Calculated properties

Crystal	Symmetry	System	Functional	Remark	Result
AuAl2	Fm-3m	free-standing 0.47 nm diameter [110] nanowire, 4 atoms per repeat, as Al3Au	DFT-r2SCAN	partly reconstructed from the ideal cut	electronic density of states at the Fermi energy, N(EF) 0.426 states/(eV atom)
monoclinic HfO2	-	La_Hf-Zr_Hf associate, charge +1, spin 1, about C1 symmetry, nucleus: La with 7 O at 2.31 to 2.42 Å, part of the defect, 2.34 Å from the atom with the most spin	DFT-HSE06	the isotropic part lacks core polarization	smallest-magnitude principal value of the ¹³⁹La hyperfine tensor 59.2 MHz; intermediate-magnitude principal value of the ¹³⁹La hyperfine tensor 97.5 MHz; ¹³⁹La A-tensor principal component (largest in magnitude) 124 MHz
amorphous ternary oxide containing indium and gallium in a mole ratio of 1 to 5	-	Ga atom (bonded to 4 O; 3.44 Å from the defect) at interstitial H (charge -1; as a hydroxyl; nearest metals Ga at 2.6 Å, In at 2.7 Å, Ga at 2.8 Å, Ga at 3.1 Å and Ga at 3.2 Å)	DFT-r2SCAN	such values missed their lab check; a learned potential made the glass; metals trap two of the electrons, and in HSE06 such forms are almost never as stable as charge +1; includes a lasting rearrangement of the glass; the sign means little, as η is near 1	⁷¹Ga quadrupolar coupling constant C_Q -11.8 MHz; ηQ 0.96
amorphous In-Ga-Zn-O (In:Ga:Zn = 2:1:3)	-	In atom (with a share of the trapped electrons; neighbours O at 2.10, 2.10 and 2.14 Å; nearest metal Zn at 2.59 Å; 3.96 Å from the defect) at interstitial H (charge -1; as a hydroxyl; nearest metals Zn at 2.6 Å, Zn at 2.6 Å, In at 2.6 Å, In at 2.8 Å and In at 2.8 Å)	r2SCAN ΔSCF	not checked against measurements; a learned potential made the glass; it may ionize in a larger cell; metals trap two of the electrons, and in HSE06 such forms are almost never as stable as charge +1; includes a lasting rearrangement of the glass; without the cell's charged background, about 0.2 eV higher per unit of positive charge	In 3d core-level shift (CLS) from the mean In binding energy in the pristine film -0.81 eV
zinc-blende GaAs	F-43m	Be on Ga's site next to O on As's site, charge -1, spin 1/2, about Cs symmetry, nucleus: Ga with 3 As at 2.46 Å, with the most spin	DFT-HSE06	this charge is never the stable one; the isotropic part lacks core polarization	⁶⁹Ga isotropic hyperfine coupling 1840 MHz; anisotropic part (A∥ − a_iso)/2 of the ⁶⁹Ga hyperfine interaction 78.8 MHz
4H-SiC	-	B_Si-Sc_Si associate, 4H polytype, charge 0, on the Si site with 4 C at 1.88 to 1.89 Å, atom: Sc with 5 C at 2.11 to 2.90 Å, part of the defect	PBEsol ΔSCF on r2SCAN geometries	such values missed their lab check, which had only other elements	Sc 2p BE shift referenced to the scandium-on-silicon defect with charge -1 1.28 eV
gaseous Cu(NH3)	-	name: amminecopper	binary-encounter-Bethe (BEB) theory on G0W0 levels//ωB97X-D3(BJ)	not checked against measurements	total cross section for ionization by electron impact at 8 eV 0.868 Å²; total cross section for ionization by electron impact at 10 eV 1.70 Å²; total cross section for ionization by electron impact at 12 eV 2.49 Å²; total cross section for ionization by electron impact at 15 eV 3.51 Å²; total cross section for ionization by electron impact at 20 eV 4.90 Å²; total cross section for ionization by electron impact at 30 eV 6.81 Å²
polar orthorhombic (Pca21) HfO2 with Gd on 12.5% of the cation sites and compensating vacancies on 3.12% of the O sites	-	(001) film at -2% biaxial strain, one quasi-random Hf28Gd4O62 cell, uniform polarization reversal with the polar and spacer layers swapping roles	r2SCAN+rVV10	includes an atom's hop to another site; 4f levels left out	VTS per cation 32.99 Å3; computed band gap (at the transition state) 4.18 eV
N at the Σ7(321)[-111] symmetric tilt GB in fcc Ir	-	GB solute coverage = 1.21 atoms nm⁻²	RPBE	the same calculation in r2SCAN missed its lab check	segregation energy at the most stable site, relative to the most stable site in bulk Ir (negative = bound) -1.00 eV
wurtzite GaN	-	Fe_Ga-Si_Ga associate, lowest-energy configuration for each charge state	DD-r2SCAN	not checked against measurements	charge-state transition level (+/0) referenced to the VBM 2.54 eV; ∂(ε(+1/0) − E_VBM)/∂P 8 meV/GPa; pressure coefficient of EC − ε(+1/0) 29 meV/GPa
(101)-oriented alpha-cristobalite SiO2 with 4.9 Q3 Si-OH surface sites per nm²	-	band of the O-H stretch of hydrogen-bonded OH bonded to Si (the lower in wavenumber of 2 such; one mode per cell) at the reacting site after the step O-H* + SiMe3(NC4H8) → O-SiMe2(NC4H8)* + CH4, 1.6 nm² per periodic cell	DFT-PBEsol	such values missed their lab check in r2SCAN+rVV10; the product may have lower forms	band position (harmonic approximation) 1808 cm^-1
clean rutile GeO2(110) slab	-	ordered monolayer of the phosphonic acid C10H6F17O3P (R-PO(OH)2 → RPO3H* + H*, R = 1H,1H,2H,2H-perfluorodecyl, H* on a surface anion), 1-molecule cell, 2.8 molecules/nm²	rev-vdW-DF2	sensitive to the slab's thickness	tail gauche bond count 0 per cell; average number of bonds formed with the substrate 2 per molecule; avg. bond length, adsorbate O to substrate Ge 1.98 Å